KSr2PuO5 (potassium strontium plutonium oxide) (Immm) | r2SCAN | VB1–VB2 splitting in the spin channel of the VBM: 0.12 eV